Formula	Case	Theory	Remark	Result
the reaction CH3CHCH3* → CH3CHCH2* + H* on Al/Cu-terminated θ-CuAl2(101)	-	rev-vdW-DF2	-	TS C···H distance (bond cleavage) 1.78 angstrom; absolute value of the transition-state imaginary frequency, frozen slab 731 1/cm; net Bader charge on the adsorbate in the activated complex -0.75 e; ZPE correction to the forward barrier -0.19 eV
elementary step CH3CH2I* ⟶ CH3CHI* + H* on a Ru(0001) surface precovered with trimethylenemethane, C(CH2)3, at 2.9 nm⁻²	1.02 nm² cell, tmm: trimethylenemethane	rev-vdW-DF2	further bonds break past the saddle	TS C···H distance (bond cleavage) 1.56 angstrom; absolute value of the transition-state imaginary frequency, frozen slab 1030 1/cm; net Bader charge on the adsorbate in the activated complex -0.08 e; ZPE correction to the forward barrier -0.17 eV
CH3OH* → CH2OH* + H* on EtCp-precovered Rh(111) (1.9 EtCp/nm²)	surface cell area 1.57 nm²	rev-vdW-DF2	-	TS C···H distance (bond cleavage) 1.52 angstrom; absolute value of the transition-state imaginary frequency, frozen slab 901 1/cm; net Bader charge on the adsorbate in the activated complex -0.07 e; ZPE correction to the forward barrier -0.14 eV
reaction MoO2(acac)2* + O* → MoO2(CH3C(O)CC(CH3)O)(acac)* + OH* on Mo(110) precovered with 4.6 O per nm²	1.75 nm² cell, acac: acetylacetonate	rev-vdW-DF2	-	TS C···H distance (bond cleavage) 1.58 angstrom; H-O bond length in the transition state (forming bond) 1.19 angstrom; absolute value of the transition-state imaginary frequency, frozen slab 1325 1/cm; net Bader charge on the adsorbate in the activated complex -3.31 e; ZPE correction to the forward barrier -0.15 eV
step from cyclo[C(O)CCH2CHCCCH2CH2]* and O* (initial state) to cyclo[C(O)CCHCHCCCH2CH2]* and OH* (final state) on the Ir(100) facet	-	rev-vdW-DF2	-	TS C···H distance (bond cleavage) 1.41 angstrom; H-O bond length in the transition state (forming bond) 1.17 angstrom; absolute value of the transition-state imaginary frequency, frozen slab 1185 1/cm; net Bader charge on the adsorbate in the activated complex -1.43 e; ZPE correction to the forward barrier -0.15 eV
reaction Ni(tmeda)* → Ni(CH3N(CH3)CH2CHN(CH3)CH3)* + H* on Al-terminated NiAl(100)	tmeda: tetramethylethylenediamine	rev-vdW-DF2	the barrier may be too low, as DFT didn't follow the whole path	TS C···H distance (bond cleavage) 1.50 angstrom; absolute value of the transition-state imaginary frequency, frozen slab 981 1/cm; net Bader charge on the adsorbate in the activated complex -1.63 e; ZPE correction to the forward barrier -0.18 eV